ScZrP2 (P4/mmm, tetragonal) | DFT-r2SCAN | shear elastic modulus: 80.5 GPa | Young's modulus: 198 GPa | ν: 0.23 | ρ_calc: 4.43 g/cm^3 | inverse volume compressibility: 123 GPa | universal anisotropy index A^U: 0.64
Cr3GaN (P21/m, monoclinic) | DFT-r2SCAN | plasma energy ħω_p: 1.20 eV | Fermi-surface rms average of v_F: 1.93 ×10⁵ m/s | product of resistivity and mean free path: 70.0 ×10⁻¹⁶ Ω m² | minimum plasma energy ħω_p: 0.99 eV | highest plasma frequency ω_p in any direction: 1.31 eV | ρ × λ (best axis): 60.6 ×10⁻¹⁶ Ω m²
Rb2BaSnTe4 (I-42m, tetragonal) | DFT-HSE06 | calculated bandgap: 1.77 eV
Fr3TlAs (Cmcm, orthorhombic) | r2SCAN+rVV10 | plasma energy ħω_p: 1.82 eV | Fermi-surface rms average of v_F: 3.43 ×10⁵ m/s | product of resistivity and mean free path: 55.0 ×10⁻¹⁶ Ω m² | minimum plasma energy ħω_p: 1.29 eV | highest plasma frequency ω_p in any direction: 2.48 eV | ρ × λ (best axis): 34.5 ×10⁻¹⁶ Ω m²
germanium monosulfide (P3m1, trigonal) | r2SCAN+rVV10 | avg. Bader charge (Ge): 0.81 e | avg. Bader charge (S): -0.81 e
CeCu3Cr4O12 (Im-3) | r2SCAN+U | electronic density of states at the Fermi level N(E_F): 0.12 per eV per atom
Sc5Si2As (I4/mcm, tetragonal) | DFT-r2SCAN (remark: metallic, and in good metals electrons carry most of the heat) | bulk modulus divided by modulus of rigidity: 1.69 | speed of sound (longitudinal): 6.48 km s⁻¹ | transverse sound velocity: 3.73 km s⁻¹ | average sound speed v_avg: 4.14 km s⁻¹ | Debye temperature θ_D: 458 K | theoretical minimum κ_L: 1.1 W m⁻¹ K⁻¹
C22H16Cl4CuS18 (P-1) | r2SCAN+rVV10 | hole effective density of states (Nv) at 300 K: 6.1e+20 per cm³ | energy offset ΔE to the next same-spin valence band: 0.16 eV | energy offset to the valence-band maximum of the other spin channel: 0.01 eV
W2MoB (Cmcm, orthorhombic) | DFT-r2SCAN | real part of the dielectric constant at a wavelength of 633 nm: 4.4 | imaginary permittivity ε″ at 633 nm: 29
Li6Zr6HCl18 (P1, triclinic) | DFT-HSE06 | calculated bandgap: 1.02 eV
CrNi14Ir (Amm2, orthorhombic) | DFT-r2SCAN | average Bader volume per Cr atom: 9.3 Å3 | average Bader volume per Ni atom: 10.7 Å3 | average Bader volume per Ir atom: 16.2 Å3
RbNaSeO4 (P63, hexagonal) | DFT-r2SCAN | m_e* (∥ ab): 0.55 m_0 | m_e* along c: 0.59 m_0
Sm2ReC2 (Pnma, orthorhombic) | DFT-r2SCAN | per-atom electron population of the occupied Sm(5d) states: 2.1 | barycentre of the filled part of the Sm 5d band referenced to the Fermi energy: -2.60 eV | per-atom electron population of the occupied Re(5d) states: 5.7 | barycentre of the filled part of the Re 5d band referenced to the Fermi energy: -3.24 eV | per-atom electron population of the occupied C(2p) states: 3.2 | barycentre of the filled part of the C 2p band referenced to the Fermi energy: -3.32 eV
MoFeAl (I4mm, tetragonal) | DFT-r2SCAN | B_0: 173 GPa
CsScSnF6 (P3, trigonal) | DFT-r2SCAN | cesium electric field gradient (V_zz): -4.03 ×10²¹ V/m² | Cs quadrupolar asymmetry parameter η_Q: 0.00 | magnitude of the Cs quadrupole coupling constant: 0.334 MHz | position of the highest-frequency peak in the cesium NQR spectrum: 0.072 MHz | scandium electric field gradient (V_zz): 3.05 ×10²¹ V/m² | Sc quadrupolar asymmetry parameter η_Q: 0.00
BaV(PO4)2 (P-1) | r2SCAN+U shifted to the HSE06 gap | calculated absorption onset energy minus bandgap: 0.18 eV | optical absorption edge at 10 μm⁻¹ (direct transitions only): 4.13 eV | direct-transition absorption coefficient α(589 nm): 0.00 per μm | ideal solar cell efficiency for a 0.5 μm thick absorber with direct absorption only: 5.6 %
PdPtCuAl (Pmmm) | DFT-r2SCAN | lightness (L*): 82 | redness (a*): -1 | yellowness (b*): 4 | CIELAB chroma C*: 4
Fe2Ti3V(PO4)6 (P1, triclinic) | r2SCAN+U | B_0: 140 GPa
RbTlCoO3 (P-1) | r2SCAN+U | calculated minimum direct band gap: 0.80 eV | calculated band gap with SOC: 0.76 eV
Fe5Co (P-1) | DFT-r2SCAN | calculated bandgap: 0.00 eV
YBi3V4O16 (C222, orthorhombic) | DFT-r2SCAN | average Bader volume per Y atom: 12.2 Å3 | average Bader volume per Bi atom: 16.1 Å3 | average Bader volume per V atom: 7.5 Å3 | average Bader volume per O atom: 15.4 Å3
Ti3CoRh2 (P4/mmm, tetragonal) | DFT-r2SCAN | heat of formation: -0.67 eV atom⁻¹
Pd4InAl3 (R-3m) | DFT-r2SCAN | mean atomic volume: 15.1 A^3/atom
Y(CN2)F (P21/m, monoclinic) | DFT-r2SCAN | m_e*: 1.20 m_0
Tl2Mn2CrS6 (C2/m, monoclinic) | DFT-r2SCAN | average Bader volume per Tl atom: 29.2 Å3 | average Bader volume per Mn atom: 9.6 Å3 | average Bader volume per Cr atom: 9.7 Å3 | average Bader volume per S atom: 24.7 Å3
SrCr2P2 (I4/mmm, tetragonal) | DFT-r2SCAN | shear elastic modulus: 38.5 GPa | Young's modulus: 96.3 GPa | ν: 0.25 | ρ_calc: 4.46 g/cm^3 | inverse volume compressibility: 64.4 GPa | universal anisotropy index A^U: 0.26
Ga5As2PS3 (Pmm2, orthorhombic) | DFT-r2SCAN | bulk modulus divided by modulus of rigidity: 1.66 | speed of sound (longitudinal): 4.76 km s⁻¹ | transverse sound velocity: 2.75 km s⁻¹ | average sound speed v_avg: 3.05 km s⁻¹ | Debye temperature θ_D: 323 K | theoretical minimum κ_L: 0.72 W m⁻¹ K⁻¹
Li3LuP2 (P-3m1, trigonal) | DFT-r2SCAN | lutetium electric field gradient (V_zz): -2.25 ×10²¹ V/m² | Lu quadrupolar asymmetry parameter η_Q: 0.00 | magnitude of the Lu quadrupole coupling constant: 190 MHz | position of the highest-frequency peak in the lutetium NQR spectrum: 40.7 MHz | phosphorus electric field gradient (V_zz): 0.35 ×10²¹ V/m² | P quadrupolar asymmetry parameter η_Q: 0.00
Y2Ta4Al3C3 (C2/c, monoclinic) | DFT-r2SCAN | average Bader volume per Y atom: 14.8 Å3 | average Bader volume per Ta atom: 15.6 Å3 | average Bader volume per Al atom: 20.5 Å3 | average Bader volume per C atom: 12.7 Å3
NaBaSbS3 (P21/c, monoclinic) | r2SCAN+rVV10 shifted to the HSE06 gap | calculated absorption onset energy minus bandgap: 0.02 eV | optical absorption edge at 10 μm⁻¹ (direct transitions only): 3.29 eV | direct-transition absorption coefficient α(589 nm): 0.00 per μm | ideal solar cell efficiency for a 0.5 μm thick absorber with direct absorption only: 7.6 %
ordered Mg0.5Zn0.5Ag (I-4m2, tetragonal) | DFT-r2SCAN | heat of formation: -0.12 eV atom⁻¹
Na2AgBiBr6 (R3, rhombohedral) | r2SCAN+rVV10 | heat of formation: -1.12 eV atom⁻¹